Computed values

| Formula | Symmetry | Case | Method | Film's refractive index n at 201 nm | Film's extinction coefficient k at 201 nm |
|---|---|---|---|---|---|
| Mg2Cd2Te3I2 | I-4m2 | gap: HSE06, wavelength: 201, period: 104, width: 31, height: 156 | r2SCAN with the gap of HSE06, with independent particles | 2.21 | 1.61 |